Crystal & Symmetry & System & expt. & Functional & Remark & Result \\
\hline
InCuS2 & R-3m & - & InCuS2 (chalcopyrite, I-42d): bulk modulus = 71.1 GPa & MACE-MPA-0+D3(BJ) (machine-learned potential) & - & bulk modulus 65 GPa \\
Sr$_{2}$Ge$_{3}$O$_{8}$ & C2/m & - & - & B3LYP & - & computed E$_{g}$ (direct) 5.280 eV \\
Ba$_{2}$RuFeO$_{6}$ (barium ruthenium iron oxide) & Fm$\bar{3}$m & - & - & GGA-PBEsol & - & atomic volume 13 Å³ per atom \\
TiZr$_{2}$C$_{2}$ (titanium zirconium carbide) & Immm & - & - & AM05 & - & computed E$_{gap}$ 0.0 eV \\
ordered CaCd$_{0.5}$Zn$_{0.5}$OS & P3m1 & - & - & rVV10 & - & Debye temperature from elastic constants 353.9 K \\
Ti$_{2}$Ta$_{2}$W$_{2}$C$_{3}$ (titanium tantalum tungsten carbide) & C2/m & - & - & MACE-MPA-0 (machine-learned potential) & - & ΔE$_{f}$ -0.5 eV/atom \\
SrCaCu2As2 & P-3m1 & - & - & HSE06 & - & computed E$_{gap}$ 0.5 eV \\
intermetallic PdRu$_{6}$Sn$_{4}$ & P3m1 & at 9 GPa & - & AM05+SOC & - & magnetization M 0.0 μ_B/atom \\
AgIn2F7 & R-3m & -0.75% uniaxial strain along [0001] & - & HSE06 & - & unit-cell edge length a 3.833 Å; c-axis lattice parameter 31.89 Å; D$_{calc}$ 5.776 g/cm³; average distance from each atom to its closest neighbor 2.182 Å; smallest first-neighbour distance of silver 2.521 Å; maximum distance from Ag to its first-shell neighbors 2.780 Å \\
C5H6N2O5 & P-1 & - & - & HSE06+D3(BJ) & - & computed E$_{g}$ (direct) 3.727 eV; hole eff. mass (directional harmonic avg.) 2.080 m0 \\
Co3Pt2Fe3 & R-3m & - & - & EAM (force field) & without LO-TO splitting & highest Γ-point phonon frequency 291 cm^-1 \\
Bi$_{2}$Au$_{3}$La$_{3}$AsH$_{3}$ & R3 & - & - & GGA-PBEsol & - & Debye temperature from elastic constants 238.1 K \\
intermetallic PtCu$_{3}$Al$_{6}$ & P3m1 & +2.4% equibiaxial strain in (0001) & - & revTPSS & - & density of states within about 0.2 eV of the Fermi energy 0.271 states/eV per atom \\
HfSnVS6 & P312 & - & - & vdW-DF-C09 & - & density of states within about 0.2 eV of the Fermi energy 0.401 states/eV per atom; spin polarization around the Fermi energy 30.94 %; largest single-site spin moment (m$_{max}$) 0.789 μ_B \\
Zr2MoSn2Se10 & P3m1 & - & - & rev-vdW-DF2 & - & density of states within about 0.4 eV of the Fermi energy 0.306 states/eV per atom \\
intermetallic NiPt$_{2}$Cu$_{3}$ & Pmmm & - & - & PBEsol+DMFT & - & computed E$_{gap}$ 0.0 eV \\